DFT results

With rev-vdW-DF2, we obtain for rhombohedral SbAsTe$_{3}$ [R3m, No. 160] a density of 6.33 g cm⁻³ and a ΔE vs. competing phases of 7 meV atom⁻¹.